Calculated properties

| Crystal | System | Method | Remark | Most-stable-site segregation energy, bulk CuAl2 same-site reference, negative when bound [eV] |
|---|---|---|---|---|
| Ti substituting for Cu at the (211) twin boundary in θ-CuAl2 | GB solute coverage = 1.36 atoms nm⁻² | DFT-PBEsol | not checked against measurements; may include another fault beside the boundary; a lower, rearranged form isn't counted | -0.62 |